Simulation summary

A 2D slab of NbTaPdS6 (+2% in-plane biaxial strain) was studied in optB86b-vdW, where its density of states within about 0.2 eV of the Fermi level equals 0.151 states/eV per atom.

Ag2FBr (space group #38) (P = 8 GPa) was studied in optB88-vdW, where its density of states within about 0.2 eV of the Fermi level equals 0.040 states/eV per atom.

Ag2Cd (space group I4/mmm) (+1.5% biaxial strain in the (001) plane, other dimensions held) was studied in r²SCAN, where its density of states within about 0.2 eV of the Fermi level equals 0.279 states/eV per atom.

Within GGA-PBE, zincblende TaC (sheared by +4.5% between the [001] and [110] axes) is found to have a density of states within about 0.2 eV of the Fermi level of 0.373 states/eV per atom, a mean Fermi velocity of 6.726 10⁵ m/s, an energy relative to the unstrained cell of 7.725 meV/atom and a shear stress of 3.819 GPa.